DFT results

Within r2SCAN+rVV10, Ni₈Bi₈SI₂ [No. 59] is found to have a transport spin polarization (negative if minority spins dominate) of 0.0 %, an rms electron velocity at the Fermi level of 2.83 10⁵ m/s, a lowest plasma frequency ω_p along any direction of 0.70 eV, a resistivity scaling figure of merit ρ_0 × λ of 36.3 10⁻¹⁶ Ω m², a (ρλ)_min (best transport axis) of 13.7 10⁻¹⁶ Ω m² and a ρ × λ (worst-case axis) of 227.4 10⁻¹⁶ Ω m².

Na2LiPr3Cl12 [P3] (temperature: 300) was studied in self-consistent phonons (a learned potential corrected by PBEsol, on DFT's structure as the potential relaxed it when warm), where its static frequency of the softest superlattice mode at 300 K from SCPH using an interatomic potential corrected to PBEsol equals 26 1/cm, its static frequency of the softest cell-doubling phonon at 300 K (SCPH, PBEsol-corrected potential) equals 26 1/cm, its static frequency of the lowest zone-centre optic mode at 300 K from SCPH using a potential corrected to PBEsol equals 39 1/cm, its static frequency of the lowest zone-center optical phonon, if polar, at 300 K (SCPH, PBEsol-corrected potential) equals 39 1/cm, its σ^A (300 K, with ZPM, SCPH, PBEsol-corrected MLIP) equals 0.38 and its vibrational Helmholtz free energy F_vib at T = 300 K from SCPH calculations with a PBEsol-corrected interatomic potential equals -29.4 meV per atom.

Within r2SCAN, from the optical spectrum, ordered LaIn₀.₂₅Al₀.₇₅ [No. 38] (wavelength: 633, thickness: 10) is found to have a Drude plasma energy ħω_p of 2.46 eV.

KNa2CuO2 [I4mm] (element: Cu) was studied in DFT-r2SCAN, where its principal component of the electric field gradient at the copper nucleus equals -10.73 10²¹ V/m², its Cu quadrupolar asymmetry parameter η_Q equals 0.00, its ⁶³Cu nuclear quadrupole coupling constant (NQCC) equals 57.09 MHz and its ν_NQR(⁶³Cu) equals 28.55 MHz.

Within r2SCAN+rVV10, ZnAl₂SiP₄ [No. 111] is found to have an ε_s of 10.2.

Within DFT-r2SCAN, Li₃MnCuAs₂ [No. 62] is found to have a max. atomic moment of 4.09 μB, a saturation magnetization of 0.00 T and a magnetic energy difference ΔE = E_other − E_FM (lowest-energy other order) of -229 meV per magnetic atom.

Within r2SCAN, for one domain at 0 K, CaMg2GaN3 [Cm] is found to have a magnitude of d_33 along [001] of 7.1 pC/N.

Within DFT-r2SCAN, Ba₂NF [No. 166] is found to have a heat of formation of -1.97 eV/atom.

La2NiN [Cmcm] was studied in DFT-r2SCAN, where its mean atomic volume equals 20.5 Å^3/atom.

Nd₂ThN₃ [No. 71] was studied in r2SCAN+rVV10, where its mean atomic volume equals 17.1 Å^3/atom.

Within DFT-r2SCAN, the (01-12) surface of ferroelectric LiTaO3 [R3c] is found to have a surface energy of 1.07 J/m2.

Within self-consistent phonons (a learned potential corrected by PBEsol, on DFT's structure as the potential relaxed it when warm), ZrRu3C [Pm-3m] (temperature: 300) is found to have a static frequency of the softest superlattice mode at 300 K from SCPH using an interatomic potential corrected to PBEsol of 76 1/cm, a static frequency of the softest cell-doubling phonon at 300 K (SCPH, PBEsol-corrected potential) of 127 1/cm, a static frequency of the lowest zone-centre optic mode at 300 K from SCPH using a potential corrected to PBEsol of 164 1/cm, a σ^A (300 K, with ZPM, SCPH, PBEsol-corrected MLIP) of 0.17, an atomic volume at 300 K from SCPH with a PBEsol-corrected machine-learning potential of 13.37 Å^3/atom and a vibrational Helmholtz free energy F_vib at T = 300 K from SCPH calculations with a PBEsol-corrected interatomic potential of 12.9 meV per atom.

Within DFT-r2SCAN, CaMgCd [P4/nmm] is found to have a total solar absorptance of a smooth, flat surface of 24 %, a localised surface plasmon Q factor (−ε_1/ε_2) for 800 nm light of 0.89, a reflectance (800 nm) of 76 %, a T_vis (daylight, 10 nm thick film) of 44 %, a 800 nm reflectivity contrast between light polarizations of 5 points and a second-highest principal plasma energy divided by the highest of 1.

BaYCuTe₃ [No. 63] was studied in r2SCAN+rVV10, where its electron effective mass m* equals 0.51 m_e.

Within DFT-r2SCAN, WMoO6 [P21] is found to have an electronic part of the relative permittivity (ε_el) of 5.56.

ThBC [No. 63] was studied in DFT-r2SCAN, where its magnetization M equals 0.00 μ_B/atom.